Simulation summary

1. in-plane diffusion of the F interstitial within the (131) twin boundary in C54 TiSi$_2$, a < b < c: r2SCAN (remark: not checked against measurements; some host atoms leave their sites in the lowest form) defect formation energy at the boundary minus that of the same defect in bulk TiSi$_2$ -1.01 eV
2. diffusion of the interstitial C along the coincidence interface of C54 TiSi2(001) with two sheets of graphene, matched at 1:4 surface cells, rotated by 0.1°, graphene strained by -2.8% and -3.4%, with a the shortest axis and c the longest: r2SCAN+rVV10 (remark: the same calculation in r2SCAN missed its lab check; an idealized interface; some host atoms leave their sites in the lowest form) defect formation energy at the boundary minus that of the same defect in bulk TiSi$_2$ -1.57 eV